Computed values

orthorhombic Pb7HgTe8 (Pmmm, #47), Se dopant on a Te site (Se_Te) (site 1 of 5), 1 of 16 replaced; PET-OMat-S (machine-learned potential); substitution energy E_sub -0.27 eV
cubic MnIr2Ga (Fm-3m, #225), Cr dopant on a Mn site (Cr_Mn), 1 of 8 replaced; MACE-MPA-0 (machine-learned potential); substitution energy E_sub 0.46 eV